antiperovskite manganese copper nitride; r²SCAN+rVV10 (remark: not the ground state); density of states within about 0.2 eV of the Fermi energy 0.284 states/eV per atom; spin polarisation near the Fermi level -6.00 %; maximum atom-resolved spin moment 3.328 Bohr magnetons; vs measured: Mn3CuN (tetragonal, P4/mmm): ordered moment = 1.12 μB (for Mn, Mn III site, approximate)